Calculated properties

Calculations on a surface O atom (bonded to 2 Zn, and to Hf of the adsorbate; accepting an H bond from O; 1.7 Å below the adsorbate-free surface's top heavy atom) beside intact adsorbed HfCl4 on InGaZnO4 (amorphous, 6.9 surface OH per nm²) (adsorbate coverage of 0.86 per nm²) with r²SCAN+rVV10 (remark: one small patch, and a learned potential made the glass; the surface is metastable, as it has a lower form; a bond of the surface opens) yield a smallest bonded O–Zn distance of 1.90 Å, a max. O-Zn bond distance of 1.96 Å, an oxygen–hafnium bond distance to the adsorbate of 1.99 Å and a r(H···A) as hydrogen-bond acceptor from O–H of 2.09 Å.

Calculations on a surface O atom (bonded to 2 Zn, and to Hf of the adsorbate; 0.1 Å below the adsorbate-free surface's top heavy atom) beside the adsorbed product of the step HfCl3* → HfCl2* + Cl* (earlier: HfCl4 dissociates at its bond to Cl) on clean (10-10) surface of wurtzite ZnO (adsorbate coverage of 0.75 per nm²) with r²SCAN+rVV10 (remark: the product may have lower forms) yield a smallest bonded O–Zn distance of 1.98 Å, a max. O-Zn bond distance of 2.00 Å and an oxygen–hafnium bond distance to the adsorbate of 1.93 Å.